Calculated properties

| Formula | Space group | Case | Functional | MFA Curie temperature from a fit to magnetic orderings calculated with HSE06 [K] | Curie-Weiss temperature from HSE06 energy mapping [K] | Magnon bandwidth W from a fit to HSE06 energies of magnetic configurations [meV] | Spin-wave stiffness D from HSE06 energy mapping [meV Å²] |
|---|---|---|---|---|---|---|---|
| zinc cobalt iron oxide ZnCoFe4O8 | F-43m | transition: Curie | HSE06 fit to orders | 295 | -97 | 89 | 45 |